Simulation summary

| Formula | Case | Functional | Remark | H-F distance at the transition state (a bond that the reaction forms) [Å] | W-H distance at the transition state (a bond that the reaction forms) [Å] | H-H distance at the transition state (a bond that the reaction breaks) [Å] | W-F distance at the transition state (a bond that the reaction breaks) [Å] | Lower bound on the transition state's imaginary frequency [cm-1] | Zero-point correction to the transition-state energy (relative to the separated reactants) [eV] |
|---|---|---|---|---|---|---|---|---|---|
| amorphous Al2O3 with 7.2 OH per nm², carrying the product of O-H* + WF6 → O-WF5* + HF | reaction WF5* + H2 → WHF4* + HF, 1.11 nm² cell | r2SCAN+rVV10 | one patch of a glass that a learned potential made; the precursor's own reaction is doubtful; the slab has a lower form | 1.13 | 1.85 | 1.03 | 2.28 | 453 | 0.14 |
| amorphous SiO2 (4.1 OH per nm²) that has undergone O-H* + WF6 → O-WF5* + HF | reaction WF5* + H2 → WHF4* + HF, 1.45 nm² supercell | r2SCAN+rVV10 | one patch of a glass that a learned potential made; the reference surface relaxed to a lower form; the slab has a lower form | 1.15 | 1.87 | 1.01 | 2.16 | 667 | 0.14 |